At the r2SCAN+rVV10 level, rhombohedral Cd3SnS3Te (space group #160) shows a ΔEf of -0.6 eV/atom. At the PBEsol level, trigonal Hf3ZrGa2C2 (space group #156) shows a density of states within about 0.2 eV of the Fermi energy of 0.308 states/eV per atom, a modulus of rigidity (Hill average) of 104.6 GPa, a Young's modulus (Voigt–Reuss–Hill average) of 253.3 GPa, an elastic stiffness coefficient c11 of 303.2 GPa, an elastic stiffness coefficient c12 of 76.17 GPa and an elastic stiffness coefficient c13 of 76.00 GPa. At the HSE06 level, cubic Cd3GeN (space group #221) (fixed Mg3GeN cell) shows a density of states within about 0.2 eV of the Fermi energy of 0.299 states/eV per atom. According to r²SCAN, TaW2Ge6 (space group C222) has a density of states within about 0.2 eV of the Fermi energy of 0.324 states/eV per atom. According to PET-OMAD-S (machine-learned potential), B19 VPt has a lowest Γ-point phonon frequency excluding acoustic modes (imaginary reported as negative) of 96.32 cm⁻¹. According to DSH, trigonal MgCd2S2Te (space group #156) has a calculated Eg^dir of 1.468 eV. According to TPSS, orthorhombic Al2In2PAsSb2 (space group #42) (remark: doubtful: it includes the strain energy of another functional's geometry) has a ΔEf of -0.2 eV/atom. According to evGW0@r2SCAN, rhombohedral Al4C3 (+2% uniaxial deformation along [11-20]) has a calculated Eg^dir of 2.850 eV. At the PBEsol level, cubic ZrCu2In (space group #225) (pressure: 6 GPa) shows an elastic stiffness coefficient c44 of 91.27 GPa, a VRH Poisson's ratio of 0.323, a speed of sound (longitudinal, polycrystalline) of 5.221 km s⁻¹, a polycrystalline shear wave velocity of 2.670 km s⁻¹ and a Debye temperature from elastic constants of 358.5 K. At the r²SCAN level, rhombohedral AlNiF6 (space group #148) (remark: doubtful: two programs disagree under PBEsol) shows a ρ_calc of 3.800 g cm⁻³, an a of 4.863 Å and a c of 12.78 Å. At the r²SCAN level, Be4ZnS5 (space group R3m) shows a static dielectric constant ε0 of 7. According to PBEsol, rhombohedral Na2CdSnBr6 (space group #146) has an elastic stiffness coefficient c13 of 20.09 GPa, an elastic stiffness coefficient c33 of 33.77 GPa, an elastic stiffness coefficient c44 of 9.82 GPa, a VRH Poisson's ratio of 0.354, a speed of sound (longitudinal, polycrystalline) of 2.891 km s⁻¹ and a polycrystalline shear wave velocity of 1.373 km s⁻¹.